Computed values

titanium nitride (TiN) (Fm-3m), boron trapped by the nitrogen vacancy | RPBE on rescaled r2SCAN geometries (remark: not checked against measurements) | log10 of the vacancies per host atom needed to trap half of the B (100 °C): -65.1 | log10 of the vacancies per host atom needed to trap half of the B (400 °C): -35.8 | log10 of the vacancies per host atom needed to trap half of the B (800 °C): -22.2